First-principles data

Crystal & Symmetry & Case & Theory & Remark & Migration barrier (within the (0 0 1) plane) [eV] & Upper bound on the migration barrier (in all three dimensions) [eV] \\
\hline
SiC & P63mc & K migration by the interstitial mechanism, 4H, charge +1 & DFT-r2SCAN & r2SCAN's barrier changed by -0.42 eV from the smaller supercell to the larger, so it may not be converged in the cell's size; At the highest saddle the closed shell isn't the lowest electronic state & 2.03 & 3.14 \\